DFT results

| formula | functional | remark | separation energy [J/m2] |
|---|---|---|---|
| the Σ3 (552)/(112)[1-10] asymmetric tilt grain boundary in bcc Fe | r2SCAN meta-GGA | not checked against measurements; r2SCAN probably overstates its magnetism | 4.11 |